With DFT-HSE06, we obtain for orthorhombic TaY₂N₃O [Immm] (pressurized to 15 GPa) a longest distance from Y to its first shell of neighbours of 2.139 Å and a change in volume of -6.199 %.

With DFT-r2SCAN, we obtain for Y5Nb2O12 [C2/m] (-1% biaxial strain in the (001) plane) a longest distance from Y to its first shell of neighbours of 2.462 Å and a strain normal to the (001) plane of 0.832 %.

With DFT-HSE06, we obtain for orthorhombic TaLu₂YO₇ [Cmcm] ((001) biaxial strain, ε = +2.25%) a longest distance from Y to its first shell of neighbours of 2.667 Å and a strain normal to the (001) plane of -1.205 %.

With DFT-r2SCAN, we obtain for La3YSc2O6 [C2/m] (+1% uniaxial strain along [001]) a longest distance from Y to its first shell of neighbours of 2.149 Å and a mean transverse strain of -0.361 %.

Calculations on monoclinic Co₂Y₄Mg₃ [P2/m] (-1.5% [100] uniaxial strain) with DFT-r2SCAN yield a longest distance from Y to its first shell of neighbours of 2.917 Å and a mean transverse strain of 0.572 %.

Calculations on orthorhombic AuYOS [Cmme] with DFT-HSE06 yield a longest distance from Y to its first shell of neighbours of 2.249 Å.

Calculations on orthorhombic IrYGe₂ [Cmcm] (pressurized to 6 GPa) with DFT-r2SCAN yield a longest distance from Y to its first shell of neighbours of 3.663 Å and a change in volume of -4.393 %.

With DFT-r2SCAN, we obtain for monoclinic ScYN₂ [C2/m] (-4.5% [010] uniaxial strain) a longest distance from Y to its first shell of neighbours of 2.440 Å and a mean transverse strain of 0.910 %.